First-principles data

compound & symmetry & method & formation enthalpy [eV per atom] \\
\hline
Pb2ZnI6 & P-31m & PET-OMAD-S+D3(BJ) (machine-learned potential) & -0.86 \\
ZnBe₄S₂Se₃ & #44 & PET-MAD-S 1.6 (machine-learned potential) & -1.01 \\
Pb₄SSe₂Te & #160 & PBEsol & -0.50 \\
Ti₂Sn₂TeS₃Se₄ & #1 & PBEsol & -0.54 \\